With r²SCAN, we obtain for CaRhO6Br in P312 a B0 of 113 GPa.
With r²SCAN, we obtain for Sc2TeSe in P4/mmm a B0 of 75 GPa.
With GGA-PBEsol, we obtain for Ba2TiOS3 in Immm (on the lattice of Ba2HfOS3) a B0 of 50 GPa.
With r²SCAN, we obtain for MgHfCo2 intermetallic in Fm-3m a B0 of 153 GPa.
With SevenNet-l3i5 (machine-learned potential), we obtain for CuNi intermetallic in Pmma a B0 of 155 GPa.
With SevenNet-0 (machine-learned potential), we obtain for VNbFe4 intermetallic in F-43m a B0 of 149 GPa.
With GGA-PBEsol, we obtain for TaFe2 intermetallic in Fd-3m a B0 of 199 GPa.
With MACE-MPA-0 (machine-learned potential), we obtain for LaRuPbSi in P21/m a B0 of 80 GPa.
Calculations on La2AlTe (lanthanum aluminum telluride) in R-3m with GGA-PBEsol yield a B0 of 51 GPa.
Calculations on Cd3SbCl3 in Pm-3m (on the lattice of Cd3SbBr3) with optB88-vdW yield a B0 of 30 GPa.
Calculations on ScTl3C3 (scandium thallium carbide) in P63/mmc with GGA-PBEsol yield a B0 of 93 GPa.
With SevenNet-0 (machine-learned potential), we obtain for La2MnIr3P4 (lanthanum manganese iridium phosphide) in P-4m2 a B0 of 102 GPa.
Calculations on Au6BBi2 in Fm-3m with r²SCAN yield a B0 of 117 GPa.
Calculations on C12H14N2O2Se4 in P21/c with rVV10 yield a B0 of 13 GPa.
With r²SCAN, we obtain for Au3Sb in Pm-3m a B0 of 119 GPa.
Calculations on Pt5Cu3 intermetallic in Cmmm with EAM (force field) yield a B0 of 226 GPa.
With GGA-PBEsol, we obtain for LiLuPtGe (lithium lutetium platinum germanide) in F-43m (on the lattice of LiLuNiGe) a B0 of 191 GPa.
With PET-MAD-S 1.6 (machine-learned potential), we obtain for LiCu3 intermetallic in Pm-3m a B0 of 100 GPa.
Calculations on V5Mo4 intermetallic in P-3m1 (on the lattice of Nb5Mo4) with GGA-PBEsol yield a B0 of 107 GPa.
Calculations on Cr2Co3Cu intermetallic in P4/mmm with SevenNet-0 (machine-learned potential) yield a B0 of 162 GPa.
With PET-OMat-S (machine-learned potential), we obtain for ZnNiO2 (zinc nickel oxide) in Pmmm a B0 of 189 GPa.
With r²SCAN, we obtain for MgLi2GeS4 in I-42m a B0 of 45 GPa.
With PET-MAD-S 1.6 (machine-learned potential), we obtain for SrPb2N2 (strontium lead nitride) in P-3m1 a B0 of 31 GPa.
With GGA-PBEsol, we obtain for TiAgGe2 in P4/nmm a B0 of 121 GPa.
With GGA-PBEsol, we obtain for SrPtH4 (strontium platinum hydride) in Immm a B0 of 44 GPa.
Calculations on CdSbS2Cl in C2/m with MACE-MPA-0 (machine-learned potential) yield a B0 of 24 GPa.
Calculations on Yb2PdPtSb2 (ytterbium palladium platinum antimonide) in P-4m2 with r²SCAN yield a B0 of 89 GPa.
With r²SCAN, we obtain for RaMgSbH in P3m1 a B0 of 36 GPa.
With MACE-MPA-0 (machine-learned potential), we obtain for YbBr2 (ytterbium bromide) in Pnnm (remark: doubtful) a B0 of 29 GPa.
With PET-OMat-S (machine-learned potential), we obtain for ordered CdSnS0.5Te1.25Se0.25 in P2/m a B0 of 48 GPa.
With PET-OMat-S (machine-learned potential), we obtain for Li2Lu2Pd2SnSi in R3m a B0 of 93 GPa.
With PET-OMat-S (machine-learned potential), we obtain for Hf3Zr3GeSi2 in P-62m a B0 of 129 GPa.